DFT results

| Formula | Symmetry | Case | Method | Result |
|---|---|---|---|---|
| Al$_2$Si$_4$O$_{10}$(O$_2$) | P$\bar{1}$, triclinic | - | r2SCAN+rVV10 | κ$_{lat}$ along the highest-conductivity axis (T = 300 K, r2SCAN+rVV10) 30.8 W/(m·K) |
| Sr$_{10}$O(AsO$_4$)$_6$ | P$\bar{6}$, hexagonal | - | HSE06 hybrid DFT | theoretical electronic band gap 3.5 eV |
| Fe$_2$VAl | F$\bar{4}$3m, cubic | - | r2SCAN meta-GGA | maximum on-site magnetic moment 2.68 μB; saturation magnetisation μ_0M_s 0.72 T; spin polarization ratio at the Fermi energy (absolute value) 40 % |
| Rb2AsTe2 | C2/m | (110) surface | r2SCAN meta-GGA | ionization potential 3.7 eV |